Computed values

[r2SCAN] cubic Ni3Si (Pm-3m, #221), L12 structure, in tension along [111], other stresses relaxed: transverse strain (along [1-10], at 1% tensile strain) = -0.2 %, transverse strain (along [1-10], at 2.5% tensile strain) = -0.6 %, transverse strain (along [1-10], at 5% tensile strain) = -1.0 %, transverse strain (along [1-10], at 7.5% tensile strain) = -1.4 %
[r2SCAN] cubic CdTe (F-43m, #216), in compression along [110], other stresses relaxed (remark: past the first instability in r2SCAN): transverse strain (perpendicular to the load and to [001], at 12% compressive strain) = 0.5 %, transverse strain (perpendicular to the load and to [001], at 14% compressive strain) = 0.6 %, transverse strain (perpendicular to the load and to [001], at 16% compressive strain) = 0.8 %, transverse strain (perpendicular to the load and to [001], at 18% compressive strain) = 1.0 %, transverse strain (perpendicular to the load and to [001], at 20% compressive strain) = 1.4 %, transverse strain (perpendicular to the load and to [001], at 22% compressive strain) = 2.0 %
[r2SCAN] Cu (Fm-3m, #225), periodically ordered alloy containing 1 Pd_Cu per 16 Cu lattice sites, neutral Cu15Pd cell of symmetry Im-3m, in tension along [110], other stresses relaxed: transverse strain (perpendicular to the load and to [001], at 10% tensile strain) = 2.4 %
[r2SCAN] Ru (P6_3/mmc, #194), periodically ordered alloy containing 1 Pd_Ru per 16 Ru lattice sites, neutral Ru15Pd cell of symmetry P-6m2, in tension along [0001], other stresses relaxed (remark: run without spin, though a magnetic state lies lower at the highest stress): transverse strain (along [2-1-10], at 12.5% tensile strain) = -2.3 %, transverse strain (along [2-1-10], at 15% tensile strain) = -2.8 %, transverse strain (along [2-1-10], at 17.5% tensile strain) = -3.2 %
[r2SCAN] cubic ZrN (Fm-3m, #225), in tension along [110], other stresses relaxed (remark: past the first instability in r2SCAN): transverse strain (perpendicular to the load and to [001], at 37.5% tensile strain) = -5.5 %, transverse strain (perpendicular to the load and to [001], at 40% tensile strain) = -5.3 %, transverse strain (perpendicular to the load and to [001], at 42.5% tensile strain) = -5.0 %, transverse strain (perpendicular to the load and to [001], at 45% tensile strain) = -4.6 %
[r2SCAN] cubic VN (Fm-3m, #225), in tension along [111], other stresses relaxed (remark: in r2SCAN the structure is unstable, or nearly so, even before it's strained): transverse strain (perpendicular to the load and to [1-10], at 30% tensile strain) = -7.4 %, transverse strain (perpendicular to the load and to [1-10], at 32.5% tensile strain) = -7.8 %, transverse strain (perpendicular to the load and to [1-10], at 35% tensile strain) = -8.0 %, transverse strain (perpendicular to the load and to [1-10], at 37.5% tensile strain) = -8.2 %, transverse strain (perpendicular to the load and to [1-10], at 40% tensile strain) = -8.4 %, transverse strain (perpendicular to the load and to [1-10], at 42.5% tensile strain) = -8.6 %
[r2SCAN] HfB2 (P6/mmm), AlB2-type structure, in tension along [10-10], other stresses relaxed: transverse strain (perpendicular to the load and to [-12-10], at 12.5% tensile strain) = -3.5 %, transverse strain (perpendicular to the load and to [-12-10], at 13.8% tensile strain) = -4.0 %, transverse strain (perpendicular to the load and to [-12-10], at 15% tensile strain) = -4.4 %
[r2SCAN] cubic CoAl (Pm-3m, #221), in compression along [111], other stresses relaxed: transverse strain (perpendicular to the load and to [1-10], at 12% compressive strain) = 2.2 %, transverse strain (perpendicular to the load and to [1-10], at 14% compressive strain) = 2.6 %, transverse strain (perpendicular to the load and to [1-10], at 16% compressive strain) = 3.0 %
[r2SCAN] tetragonal TiO2 (I4_1/amd, #141), anatase structure, in tension along [110], other stresses relaxed (remark: past the first instability in r2SCAN): transverse strain (perpendicular to the load and to [001], at 37.5% tensile strain) = -8.2 %, transverse strain (perpendicular to the load and to [001], at 40% tensile strain) = -8.1 %, transverse strain (perpendicular to the load and to [001], at 42.5% tensile strain) = -8.0 %, transverse strain (perpendicular to the load and to [001], at 45% tensile strain) = -7.9 %, transverse strain (perpendicular to the load and to [001], at 47.5% tensile strain) = -7.6 %, transverse strain (perpendicular to the load and to [001], at 50% tensile strain) = -7.4 %